Simulation summary

Q: What does r²SCAN give for Hf on Si's site next to P on Si's site in alpha-quartz SiO2 in P3221 (charge +1, C1 symmetry, atom: the defect's P, with 4 O as neighbours)?
A: The on-site force constant along the stiffest axis (all other atoms fixed) is 71.5 eV/Å², the on-site IFC (intermediate axis, other atoms fixed) is 64.5 eV/Å² and the minimum principal value of the onsite force-constant tensor Φii (all other atoms clamped) is 63.0 eV/Å².

Task: estimate the HSE06 on r2SCAN geometries result for an In atom (bonded to 5 O; 3.47 Å from the defect) at an O vacancy (charge +2; the missing O was bonded to 2 In and 2 Zn; nearest metals Zn at 2.2 Å, In at 2.4 Å, In at 2.5 Å, Zn at 2.7 Å and Ga at 3.4 Å) in amorphous InGaZnO_x (In/Ga/Zn molar ratio 3/1/1) (remark: such values missed their lab check, which had only other elements; a learned potential made the glass).
Answer: quadrupole coupling constant C_Q of ¹¹⁵In 221 MHz